| Crystal | System | Theory | d(W–Cl) at the TS (bond cleaved) [Å] | ν_i(TS), lower bound [cm⁻¹] |
|---|---|---|---|---|
| adsorbate-free W(110) | reaction WCl5 → WCl4* + Cl* (dissociative adsorption), cell cross-section 1.13 nm² parallel to the surface | r2SCAN+rVV10 | 2.82 | 50 |